Within DD-RSH-CAM, a Si interstitial (Siᵢ) in magnesium zinc selenide MgZn₃Se₄ (space group P4̄3m, No. 215) (ordered alloy) (remark: the guest may have taken a host atom's site) is found to have a distance from the Si atom to its nearest neighbour, Se (charge +4) of 2.28 Å.